Calculated properties

monoclinic ZrO₂(1̄11) hydroxylated to 4.5 bridged OH groups/nm², surface Zr atom (bonded to 6 O, and to O of the adsorbate; 1.3 Å below the adsorbate-free surface's top heavy atom) beside reacted SOCl2 (split into OS (on O and Zr), HCl (with H from the slab, on Zr) and Cl (on Zr)), adsorbed at a surface density of 0.75 × 10¹⁴ per cm² by r2SCAN+rVV10 (remark: other products may be lower) -> distance from Zr to its nearest bonded O neighbour 2.02 Å, longest Zr–O bond length 2.57 Å, distance from surface Zr to the bonded O atom of the adsorbate 2.25 Å
amorphous In-Ga oxide (In:Ga = 2:1), O atom (bonded to 4 In; 3.11 Å from the defect) at interstitial H (charge -1; as H on metal; nearest metals In at 1.8 Å, Ga at 2.5 Å, Ga at 2.8 Å, Ga at 2.9 Å and Ga at 3.0 Å) by r²SCAN (remark: not checked against measurements; a learned potential made the glass; usually not the lowest form at this charge; includes a lasting rearrangement of the glass; without the cell's charged background, about 0.2 eV higher per unit of positive charge; with the core hole its sign may differ) -> ΔE_B(O 1s, initial state) with respect to the pristine-film O average 0.09 eV, initial-state O 1s core-level binding energy shift relative to the same atom in the defect-free structure 0.20 eV
a single Ga adatom on graphene by PBEsol (remark: the same calculation in r2SCAN+rVV10 missed its lab check on metal adatoms) -> E_b of the adatom relative to the free atom (negative = bound) -1.119 eV
4H-polytype SiC, (0001̄) surface with bilayer steps, remaining dangling bonds terminated by H, reaction BH2* → BH* + H* (decomposition of an adsorbed fragment; the group's H moves to a surface Si atom that is two bonds from its site) at two neighbouring atoms of a step's edge (Si-BH2 and bare Si), cell cross-section 2.62 nm² parallel to the surface by r2SCAN+rVV10 -> ZPE contribution to the activation energy -0.07 eV, zero-point vibrational energy (ZPVE) correction to the reaction energy -0.04 eV
non-crystalline In–Ga–Zn oxide with [In]:[Ga]:[Zn] = 2:3:1, Ga atom (with a share of the trapped electrons; neighbours O at 1.92, 1.92 and 1.93 Å; nearest metal Zn at 2.54 Å; 1.42 Å from the defect) at an O vacancy with one H 2.5 Å away (charge -1; as H on metal; the missing O was bonded to 2 Ga and 1 Zn; the metals nearest to the vacant site are Ga at 1.4 Å, Zn at 1.6 Å, Ga at 2.9 Å, Ga at 3.4 Å and Zn at 3.4 Å) by LAK ΔSCF on r2SCAN geometries (remark: not checked against measurements; a learned potential made the glass; metals trap two of the electrons, and in HSE06 such forms are almost never as stable as charge +1; without the cell's charged background, about 0.2 eV higher per unit of positive charge) -> Ga 2p BE shift vs. mean Ga BE of the defect-free film -0.76 eV
bixbyite diindium trioxide [Ia3̄, No. 206], N_O-Hᵢ complex, spin-polarized, total moment 1 μB at charge state +1 and 0 μB at charge state 0, not the lowest-energy structure but a metastable one at charge state +1 by HSE06 (remark: one charge is never the lowest (negative U); such energies were too low in their lab check) -> vertical photoluminescence energy for electron capture at charge +1 0.83 eV, Franck-Condon photoionization energy for electron release from charge 0 2.54 eV
reaction Rh(cyclo[CH2CHCHCHCHCH])(MeCp)* → Rh(MeCp)* + cyclo[CH2CHCHCHCHCH]* on Rh(100) by harmonic transition-state theory on optB88-vdW//rev-vdW-DF2 (remark: the same calculation in rev-vdW-DF2 missed its lab check on barriers; a bond is so stretched that an adsorbate may be little more than its pieces; the barrier may be too low, as DFT didn't follow the whole path) -> log10 k_f(200 °C) in s⁻¹ 8.5, log10 k_f(300 °C) in s⁻¹ 9.2, log10 k_f(400 °C) in s⁻¹ 9.7
gaseous Hf(OtBu)2, name: bis(tert-butoxo)hafnium by G0W0@ωB97X-D3(BJ)//ωB97X-D3(BJ) (remark: not checked against measurements) -> E_B of occupied level 13 (numbered from the HOMO, degenerate levels grouped) 18.7 eV, E_B of occupied level 14 (numbered from the HOMO, degenerate levels grouped) 22.5 eV, E_B of occupied level 15 (numbered from the HOMO, degenerate levels grouped) 24.8 eV, E_B of occupied level 16 (numbered from the HOMO, degenerate levels grouped) 30.0 eV
H-terminated Si(100)-(2×1) (one H per dimer atom), band of the C-C stretch of CH2 bonded to C and Si (mixed with the rock of CH3 bonded to C; C-C stretch of CH3 bonded to C; one mode per cell) at the reacting site after the step Si-H* + Si(nPr)(OMe)3 → Si-Si(nPr)(OMe)2* + MeOH, cell covering 1.2 square nanometres by rev-vdW-DF2 (remark: the product may have lower forms) -> band position (harmonic approximation) 885 1/cm
wurtzite ZnO [P63mc], N on O's site next to Sn on Zn's site, charge +1, Cs symmetry by HSE06 at r2SCAN's lattice -> mean separation of the defect's nitrogen atom from 3 neighbouring zinc atoms 1.966 Å
cleavage of Al(CH₃)I* into Al(CH₃)* and I* on the Al/Cu-terminated (101) surface of θ-phase CuAl₂ by harmonic transition-state theory on RPBE//rev-vdW-DF2 -> log10 k_f(200 °C) in s⁻¹ 10.0, log10 k_f(300 °C) in s⁻¹ 10.4, log10 k_f(400 °C) in s⁻¹ 10.8, log10(k_rev/s⁻¹) at 300 °C, per site at unit coverages 8.5
zinc-blende InAs [F-43m], Bi on As's site, neutral, 1e20 defects/cm³ by PBEsol (partly with r2SCAN force constants) + T-matrix and Boltzmann transport (remark: the same calculation in r2SCAN missed its lab check; the host's gap nearly or wholly closes in this functional) -> mean rate of pure mass-difference scattering of phonons by defects at 0.5 THz 0.12 ns⁻¹, mean rate of pure mass-difference scattering of phonons by defects at 1 THz 8.0 ns⁻¹, mean rate of pure mass-difference scattering of phonons by defects at 1.5 THz 15 ns⁻¹, mean rate of pure mass-difference scattering of phonons by defects at 2 THz 10 ns⁻¹
cubic scandium sesquioxide, Mo_Sc, Wyckoff 8a site with 6 O neighbours, mean distance 2.12 Å, under the most favourable growth conditions, Δμ_Mo = 0 eV and Δμ_Sc = -4.9 eV relative to the elemental phases by r2SCAN with HSE06 band edges (remark: not checked against measurements) -> formation energy E_f of the defect with charge -2 for a Fermi level at the top of the valence band 11.46 eV
gaseous NbCp(CO)4, 10 Pa in 100 Pa N₂ by unimolecular rate theory on CCSD(T)//PBE0-D3(BJ) (remark: the same calculation in ωB97M-V missed its lab check on main-group rates; the fastest channel needs a change of spin, so may be far slower; a ground state's spin is unsure) -> upper bound on the total one-step unimolecular decomposition rate constant, as log10(k/s⁻¹), at 100 °C -7.0, upper bound on the total one-step unimolecular decomposition rate constant, as log10(k/s⁻¹), at 200 °C -1.4, upper bound on the total one-step unimolecular decomposition rate constant, as log10(k/s⁻¹), at 300 °C 2.2, upper bound on the total one-step unimolecular decomposition rate constant, as log10(k/s⁻¹), at 400 °C 4.6, temperature giving an upper bound of 0.01 s⁻¹ on the total first-order rate constant for one-step unimolecular decomposition 185 °C
a-SiO₂ terminated by OH at an areal density of 4.1 nm⁻², band of the symmetric Si-Cl stretch of Cl bonded to Si (the higher in wavenumber of 2 such; one mode per cell) at the reacting site after the step O-H* + Si2Cl6 → O-Si(SiCl3)Cl2* + HCl (SiCl3 = trichlorosilyl), cell covering 1.5 square nanometres by PBEsol (remark: not checked against measurements; one small patch, and a learned potential made the glass; the product may have lower forms; less sure, as it couples to atoms that were held) -> infrared band strength per cell for out-of-plane polarisation 15 km/mol
Ni2Al3 [P-3m1], Mn migration by the vacancy mechanism, on Al's site, paired with a vacancy of Al, rich limits set by the pure elements or spontaneous vacancies, ignoring other compounds by optB86b-vdW on r2SCAN geometries (remark: the same calculation in r2SCAN missed its lab check; an upper bound; diffusion in real samples may be far faster) -> activation energy for diffusion including vacancy formation in the nickel-rich limit 2.59 eV, activation energy for diffusion including vacancy formation in the aluminum-rich limit 3.62 eV
InSb (F-43m) with Sn on 6.25% of the In sites (9.0×10²⁰ cm⁻³), periodic array of neutral dopants, at the undoped r2SCAN+rVV10 lattice, no spin-orbit coupling by TASK on r2SCAN geometries (remark: not checked against measurements; the mass is rough, as the band is strongly mixed) -> doped-to-undoped band velocity ratio at the Fermi surface, corrected for supercell band folding 0.98
aqueous OH⁻-induced cleavage of Si-C in the low-k film cluster SiF₃-CH=CH₂ (as made or after a plasma), with 3 extra explicit water molecules and 1 M etchant, via an associative route other than the lowest route identified by PBE0-D3(BJ)/SMD//B3LYP-D4 (remark: this method missed its lab check; rough, as a constrained structure stands in for a saddle) -> ΔG‡ at 25 °C (maximum rise in G from the reactants or any prior minimum) 124.9 kJ/mol
antiferrodistortive strontium titanium trioxide, Mo_Ti, charge +1, spin 1/2, about C1 symmetry, nucleus: Mo with 6 O at 1.86 to 2.02 Å, part of the defect and with the most spin by r2SCAN on HSE06 geometries (remark: transition-metal guests' couplings missed their lab check; some of the distortion may be the host's own; the orbital term is left out, and may be large) -> isotropic hyperfine coupling constant a_iso of ⁹⁵Mo 72.6 MHz, molybdenum-95 axial hyperfine coupling b (A∥ = a + 2b) 25.5 MHz
bond-breaking attack by two HF on the Si–O bond of the low-k SiOCH model cluster Si(CH₃)(OH)₂–OSi(OH)₃ in water, 3 more waters included explicitly, 1 mol dm⁻³ etchant with its components already associated, proceeds associatively by ωB97M-V/SMD//B3LYP-D4 (remark: this method missed its lab check) -> ΔG‡ at 25 °C (maximum rise in G from the reactants or any prior minimum) 66.7 kJ/mol, log10(k_Eyring/s⁻¹) per bond at 25 °C with 1 mol/L pre-associated etchant 1.1
uncoated W₂N(001) in the tetragonal β-Mo₂N structure type, ordered monolayer of the amine C8H19N (R-NH2 → RNH2*, R = octyl), Γ = 5.46 molecules nm⁻², 1/cell by r2SCAN+rVV10 on rev-vdW-DF2 geometries (remark: not checked against measurements) -> work function Φ of the uncoated substrate 3.92 eV
HfO₂/Si(001) stack, Hf atom (bonded to 5 O at 1.99 to 2.24 Å; 2.1 Å from the defect's centre; 3.0 Å into the amorphous HfO2 from the interface) at an O vacancy (charge 0; 3.2 Å into the amorphous HfO2 from the interface) in a stack by PBEsol ΔSCF on HSE06 geometries (remark: atoms' shifts narrowly missed their lab check; one small model of the interface; without the defect, a final state kept from drawing electrons into an empty level; the frozen core made Hf's shifts 21% too large in test molecules) -> E_B(Hf 4f, with defect) − E_B(Hf 4f, same atom without defect) -0.53 eV, contribution of initial-state effects to the hafnium 4f XPS shift compared with the same atom without the defect -0.08 eV, ΔE_B^final(Hf 4f), screening term only, vs. the same atom without the defect -0.45 eV
As vacancy close to the interface between Al₂O₃ and the As-terminated In₀.₅Ga₀.₅As(001) surface, 6.8 Å deep in In₀.₅Ga₀.₅As, measured from interface 1 (upper As-terminated (001) face of In₀.₅Ga₀.₅As against Al₂O₃), 2 Ga + 2 In neighbours by HISS (remark: one site in one model; one charge is only metastable; the same calculation in HSE06 missed its lab check) -> Fermi level position above the In₀.₅Ga₀.₅As VBM where the stable charge state changes between +3 and +1 -0.09 eV, Fermi level position above the In₀.₅Ga₀.₅As VBM where the stable charge state changes between +2 and +1 -0.38 eV, Fermi level position above the In₀.₅Ga₀.₅As VBM where the stable charge state changes between +1 and 0 0.98 eV, Fermi level position above the In₀.₅Ga₀.₅As VBM where the stable charge state changes between +1 and -1 0.97 eV, Fermi level position above the In₀.₅Ga₀.₅As VBM where the stable charge state changes between 0 and -1 0.96 eV
gaseous MnCp(CO)(N2)⁺, sextet, cation of: carbonyl(cyclopentadienyl)(dinitrogen)manganese by PBE0-D3(BJ)//ωB97X-D3(BJ) (remark: a ground state's spin is unsure) -> ΔE_elec (quartet − sextet) 0.16 eV
zinc-blende-type AlN alloyed with Be and Ge at cation fractions of 25% and 25%, respectively, zero stress, one Al₂₄Be₁₂Ge₁₂N₄₈ special quasirandom structure (SQS) by LDA (remark: not checked against measurements) -> cell parameter a 4.263 Å
α-quartz germanium(IV) oxide [P3₁21, No. 152], Si_Ge-Y_Ge complex, charge 0, spin 1/2, about C1 symmetry, nucleus: Ge with 4 O at 1.73 to 1.74 Å, 4.42 Å from the atom with the most spin by PBEsol on HSE06 geometries (remark: a lower, rearranged state exists) -> ⁷³Ge NQCC (eQV_zz/h) 6.89 MHz, spin-up minus spin-down electron count in the atom's Voronoi cell 0.000 electrons
oxygen interstitial close to the amorphous Al₂O₃/amorphous In₃GaZn₂O₈ interface, depth 1.4 Å in a-Al₂O₃ from interface 2, q = +2: 1 Al and 2 O neighbours, q = -2: 3 Al and 1 In neighbours by HISS (remark: one site in one model; the glass itself may hold the carrier; the same calculation in HSE06 missed its lab check) -> (+2/+1) charge transition level above the VBM of amorphous In₃GaZn₂O₈ 0.41 eV, (+1/0) charge transition level above the VBM of amorphous In₃GaZn₂O₈ 0.59 eV
low-density amorphous structure of InGaZnO₄ at 5.53 grams per cubic centimetre, O atom (bonded to 4 In; 3.55 Å from the defect) at interstitial H (charge +1; as a hydroxyl; nearest metals Ga at 2.3 Å, Zn at 2.3 Å, Zn at 2.7 Å, Ga at 2.8 Å and In at 3.0 Å) by r²SCAN (remark: not checked against measurements; a learned potential made the glass; without the cell's charged background, about 0.2 eV higher per unit of positive charge; with the core hole its sign may differ) -> ΔE_B(O 1s, initial state) with respect to the pristine-film O average -0.03 eV, initial-state O 1s core-level binding energy shift relative to the same atom in the defect-free structure 0.06 eV
Ni at the Cu(111)/N-terminated wurtzite AlN(0001̄) coincidence interface, solute replacing Cu, d = 3.0 Å from the interface plane, solute density 1/0.72 nm⁻², coincidence cell 13:9, twist 13.9°, ε(AlN) = -2.2%, -2.2% by r²SCAN (remark: not checked against measurements; an idealized interface, with no sites tried inside the AlN; the cell's two interfaces act on each other across the thin layer) -> segregation energy from substitutional solution in bulk copper (negative when the solute is bound) 0.06 eV
non-crystalline Ga-Zn oxide of metal composition Ga:Zn = 5:1, O atom (of a hydroxyl; neighbours Ga at 1.89 Å (which has 4 O), Zn at 2.02 Å (4 O), Zn at 2.20 Å (5 O); H at 1.007 Å; 1.01 Å from the defect) at interstitial H (charge +1; as a hydroxyl; nearest metals Ga at 2.4 Å, Zn at 2.5 Å, Zn at 2.5 Å, Ga at 2.6 Å and Ga at 2.8 Å) by r²SCAN (remark: such values missed their lab check; a learned potential made the glass) -> oxygen-17 quadrupolar coupling C_Q -3.52 MHz, asymmetry parameter of the nuclear quadrupole interaction 0.62
non-crystalline In-Ga oxide of metal composition In:Ga = 3:1, O atom (of a hydroxyl; neighbours Ga at 2.05 Å (which has 6 O), In at 2.15 Å (6 O); H at 0.973 Å; 0.97 Å from the defect) at interstitial H (charge +1; as a hydroxyl; nearest metals Ga at 2.2 Å, In at 2.6 Å, In at 3.0 Å, Ga at 3.1 Å and In at 3.2 Å), 1 eV line broadening, absolute energy scale set by the measured peak of ZnO by LAK with a full core hole on r2SCAN geometries (remark: not checked against measurements; a learned potential made the glass) -> O K-edge XAS peak cross-section (1st of 4 peaks) 1.32 Mb, O K-edge XAS peak cross-section (peak 2 of 4) 0.62 Mb, oxygen K-edge X-ray absorption cross section at peak 3 of 4 0.51 Mb, O K-edge absorption cross section at the 4th of 4 peaks 0.52 Mb
2×1-reconstructed (100) face of germanium with each row consisting of identically oriented OH–Ge–Ge–H dimers, band of the O-H stretch of OH bonded to Ge (one mode per cell) at the reacting site after the step O-H* + Hf(NEtMe)4 → O-Hf(NEtMe)3* + HNEtMe, cell covering 1.3 square nanometres by rev-vdW-DF2 (remark: not checked against measurements; the product may have lower forms) -> infrared band strength per cell for out-of-plane polarisation 4.1 km/mol